DFT results

- CdMnTe$_2$ (space group I$\bar{4}$2d, no. 122), at p = 1.5 GPa: PET-OMat-S (machine-learned potential) enthalpy difference with respect to the P3m1 structure -10.30 meV per atom